Calculated properties

rev-vdW-DF2 + harmonic transition-state theory gives O diffusing outward at the Mo/Si-terminated (110) surface of MoSi₂ in its tetragonal form (weakest-bound O_ads of 3 per cell (5.6 atoms nm⁻²), starting 2.15–4.3 Å below the surface and ending in the first 2.15 Å below it, both at minimum-energy sites, coadsorbates staying on the surface) (remark: not checked against measurements) a log10 of the rate constant in s⁻¹ (200 °C) of 4.8, a log10 of the rate constant in s⁻¹ (300 °C) of 6.2 and a log10 of the rate constant in s⁻¹ (400 °C) of 7.3.